Compound, Symmetry, Case, Method, Remark, Substitution energy [eV]
ZrO2, P42/nmc, "Nb substituting for Zr, 1 in 8", GGA-PBEsol, doubtful: it includes the strain energy of another functional's geometry, 3.36